## BeGeSb<sub>2</sub> [I-42d]
r2SCAN+rVV10 results
hole effective mass in the ab plane: 0.23 m_0
effective mass of holes in the c direction: 0.25 m_0

## Cs2Co3F8 [C2/m]
r2SCAN+U results
valence-band hole effective mass at an angle of 4° to c: 5.6 m_0
m<sub>h</sub>* (∥ b): 9.0 m_0
effective mass of holes at 4° to the bc-plane normal: 19 m_0